Q: What does HSE06 give for rhombohedral HfSc2Mg (space group R-3m)?
A: The N(E) within ~0.4 eV of E_F is 0.861 states/eV per atom.

Task: estimate the HSE06 result for orthorhombic Pd4Ge (1 0 0) (space group Cmmm) (film thickness 4.0 Å).
Answer: workfunction 4.8 eV

Task: estimate the PBEsol result for V substituting for Mn in Mn2FeGe (space group P4/mmm) (1 in 16) (remark: doubtful).
Answer: substitution energy -0.3 eV

Task: estimate the PBEsol result for tetragonal Ga5Mn2 (1 0 0) (space group P4/mbm) (film thickness 4.3 Å).
Answer: N(E) within ~0.2 eV of E_F 0.661 states/eV per atom, spin polarisation of the electronic states near the Fermi level -31.39 % and largest local magnetic moment (spin contribution) 2.045 Bohr magnetons

Q: What does PBEsol give for the (100) surface of YbCeSe3 (space group Cmcm) (8.0 Å film)?
A: The surface energy per unit area is 0.8 J m-2.

Q: What does PBEsol give for triclinic V2SrP4O14 (space group P-1)?
A: The largest local magnetic moment (spin contribution) is 1.621 Bohr magnetons.

Task: estimate the HSEsol+SOC result for tetragonal RbCsBr2F2 (1 0 0) (space group I4mm) (film thickness 8.3 Å).
Answer: calculated minimum vertical band gap 2.956 eV

Task: estimate the HSE06 result for a neutral aluminum-on-magnesium antisite defect (14-fold site) in monoclinic Al4Mg8Ca (space group C2/m) (calculated in a cell of 26 atoms).
Answer: N(E) within ~0.4 eV of E_F 0.344 states/eV per atom

Task: estimate the HSE06 result for the (110) surface of AuSbTe (space group C2/c) (8.4 Å film).
Answer: IP 5.1 eV

Q: What does PBEsol give for tetragonal Ga2AgRh2 (space group P4/mbm)?
A: The bulk modulus is 177 GPa.

Q: What does HSE06 give for a neutral selenium-site vacancy in tetragonal Al2S2Se (space group I41md) (40-atom cell, μ_i = μ_i(pure element))?
A: The E_form is 3.2 eV.

Q: What does r2SCAN give for tetragonal NbTaSc2Ge2 (0 0 1) (space group P-4m2) (film thickness 14.7 Å)?
A: The N(E) within ~0.2 eV of E_F is 0.836 states/eV per atom.

Task: estimate the HSE06 result for monoclinic Ti3Pb2O8 (space group C2/m).
Answer: ΔE_f -2.6 eV/atom

Q: What does r2SCAN give for a neutral vanadium-site vacancy (14-fold site) in tetragonal V5B2Ge (space group I4/mcm) (calculated in a cell of 32 atoms)?
A: The avg. 1NN radial relaxation around the defect (+ outward, − inward) is -0.025 angstrom and the largest displacement of a host atom is 0.101 angstrom.

Task: estimate the PET-OMat-S (machine-learned potential) result for tetragonal Ti8Si (space group I4/mmm) (remark: without LO-TO splitting).
Answer: ω_max(Γ) 295 cm-1

Q: What does vdW-DF3-opt2 give for monoclinic MoWSiGe3 (0 1 0) (space group Cm) (film thickness 9.8 Å) (remark: doubtful: it includes the strain energy of another functional's geometry)?
A: The surface energy per unit area is 2.3 J m-2.

Q: What does MACE-MPA-0 (machine-learned potential) give for monoclinic Ni3Pt2Fe2 (space group C2/m)?
A: The shear modulus (VRH average) is 82.17 GPa, the E_VRH is 217.0 GPa, the VRH Poisson's ratio is 0.320, the v_L (polycrystal) is 4.975 km/s, the isotropic aggregate V_S is 2.558 km/s and the Debye temperature from elastic wave velocities is 364.5 K.

Task: estimate the r2SCAN result for Sr3GaO (space group Pm-3m).
Answer: bulk modulus 44 GPa

Q: What does r2SCAN give for a neutral Si vacancy (site 4 of 5) in Zr2Ti6Si7Ge (space group Cm) (32-atom cell, from the pure elements)?
A: The E_form is 2.8 eV.

Task: estimate the PBEsol+DMFT result for a neutral bromine-site vacancy in trigonal RhAg2Br6 (space group P-31m) (calculated in a cell of 27 atoms).
Answer: long-time d-shell moment in the paramagnet (maximum over sites) 0.045 Bohr magnetons and largest instantaneous d-shell moment m_inst 1.161 Bohr magnetons

Q: What does PBEsol give for a nickel dopant on a silver site in rhombohedral TaAgCl6 (space group R-3) (site fraction 1/4)?
A: The substitution energy is 0.7 eV.

Task: estimate the PBEsol result for Sc substituting for Ta in Ti2Ta2C3 (space group P-1) (1 in 8).
Answer: N(E) within ~0.4 eV of E_F 0.328 states/eV per atom

Q: What does PBE0@PBE give for hexagonal TlBa2PCl2 (11-20) (space group P-6m2) (film thickness 4.4 Å)?
A: The electron affinity is 1.9 eV.

Q: What does r2SCAN give for tetragonal Pt4Mo5 (1 1 0) (space group I4/mmm) (film thickness 5.9 Å)?
A: The surface energy per unit area is 2.2 J m-2.

Task: estimate the r2SCAN result for tetragonal GaRh2CaGe (1 0 0) (space group I4mm) (film thickness 6.2 Å).
Answer: N(E) within ~0.2 eV of E_F 0.624 states/eV per atom

Task: estimate the HSE12s result for a gallium dopant on a cadmium site in tetragonal SnCd2SiAs4 (space group I-42m) (site fraction 1/8).
Answer: N(E) within ~0.4 eV of E_F 0.126 states/eV per atom

Task: estimate the HSE06 result for an aluminum dopant on a niobium site in delta′-NbN (site fraction 1/18).
Answer: substitution energy 2.3 eV

Task: estimate the vdW-DF-cx result for a neutral bromine-site vacancy in orthorhombic TlBr (space group Cmcm) (calculated in a cell of 24 atoms) (remark: doubtful: the moment doesn't fit the electron count, so bands are partly filled on this k-mesh).
Answer: cell spin magnetic moment 0.778 Bohr magnetons and largest local magnetic moment (spin contribution) 0.244 Bohr magnetons

Task: estimate the PBEsol result for orthorhombic ZnNi2Ca2 (1 0 0) (space group Immm) (film thickness 4.1 Å).
Answer: surface energy per unit area 1.0 J m-2

Task: estimate the r2SCAN result for tetragonal Fe5VTi4 (1 0 1) (space group P4/mmm) (film thickness 11.4 Å) (remark: doubtful).
Answer: average nearest-neighbor distance 2.522 angstrom, film thickness measured between the outermost atomic centers 10.99 angstrom and min. internuclear distance 2.459 angstrom

Task: estimate the AM05 result for a copper dopant on a boron site in cubic AgBC4N4 (space group P-43m) (site fraction 1/4) (remark: doubtful: it includes the strain energy of another functional's geometry).
Answer: substitution energy 4.1 eV

Task: estimate the optB86b-vdW result for a neutral gallium self-interstitial in tetragonal ordered LaGa0.5Al3.5 (space group P4mm) (calculated in a cell of 30 atoms).
Answer: N(E) within ~0.4 eV of E_F 0.497 states/eV per atom